First-principles data

compound & symmetry & method & result \\
\hline
CdAlSbTe & Pmn21 & DD-RSH-CAM with spin-orbit coupling & theoretical band gap 1.85 eV \\
copper magnesium tantalum oxide (Cu3Mg2TaO6) & C2/m, no. 12 & r2SCAN & energy of formation -2.10 eV per atom \\